Computed values

RbSrBr2I in #123 | PBE+D3(BJ) (remark: doubtful) | hole effective mass (harmonic mean over directions) 1.493 m_0
Ge5Si11 in Pm, -0.5% biaxial strain in the (001) plane | GFN1-xTB (tight binding) | hole effective mass (harmonic mean over directions) 0.248 m_0 | strain energy 0.609 meV per atom | average in-plane stress (tensile positive) -0.865 GPa
ordered Ba0.5Ca0.5TiO3 in #225 | DFT (PBEsol) (remark: doubtful) | hole effective mass (harmonic mean over directions) 1.130 m_0
kyanite (Al2SiO5) in #2, -1.5% uniaxial strain along [001] | r2SCAN meta-GGA | hole effective mass (harmonic mean over directions) 2.469 m_0 | strain energy 2.297 meV per atom | σ_uniaxial (tensile > 0) -5.000 GPa
In2VPO8 in Amm2, +2.4% biaxial strain in the (001) plane | rev-vdW-DF2 | hole effective mass (harmonic mean over directions) 1.642 m_0 | strain energy 8.819 meV per atom | average in-plane stress (tensile positive) 4.360 GPa
TiO2-II in Pbcn, -2% biaxial strain in the (100) plane | GFN1-xTB (tight binding) | hole effective mass (harmonic mean over directions) 1.014 m_0 | strain energy 7.680 meV per atom | average in-plane stress (tensile positive) -6.836 GPa [experiment: unstrained TiO2 (anatase, I41/amd): hole mass = 0.8 m_e]
ZrGe2N4 in #160, +3% uniaxial strain along [0001] | DFT (PBE) (remark: doubtful) | hole effective mass (harmonic mean over directions) 0.894 m_0
Ta2O5 (tantala) in #65, -1% biaxial strain in the (010) plane | DFT (PBEsol) | hole effective mass (harmonic mean over directions) 2.049 m_0 | strain energy 4.647 meV per atom | average in-plane stress (tensile positive) -5.441 GPa
LiH2N in P42/ncm | DFT (PBE) | hole effective mass (harmonic mean over directions) 1.529 m_0
Mg4CBr4 in #139 | GLLB-SC (remark: doubtful) | hole effective mass (harmonic mean over directions) 0.644 m_0
ordered Al0.5In0.5GaZnO4 in #6 | DFT-LDA (remark: doubtful) | hole effective mass (harmonic mean over directions) 1.124 m_0
ordered In0.25Ga0.75N in #160 | DFT-LDA | hole effective mass (harmonic mean over directions) 0.249 m_0
magnesium mercury telluride Mg2HgTe3 in #119 | revPBE | hole effective mass (harmonic mean over directions) 0.288 m_0
Li2TaNbO6 in C2, -1% biaxial strain in the (100) plane | DFT-LDA (remark: doubtful) | hole effective mass (harmonic mean over directions) 1.396 m_0
WO3 (tungsten(VI) oxide) in #63, +0.8% biaxial strain in the (010) plane | DFT (PBE) (remark: doubtful) | hole effective mass (harmonic mean over directions) 1.691 m_0
half-Heusler ZrCoAs | DFT (PBE) | hole effective mass (harmonic mean over directions) 1.233 m_0 | VRH shear modulus G 81.72 GPa | Young's modulus (Voigt–Reuss–Hill average) 208.0 GPa | stiffness matrix element C11 271.4 GPa | stiffness matrix element C12 92.94 GPa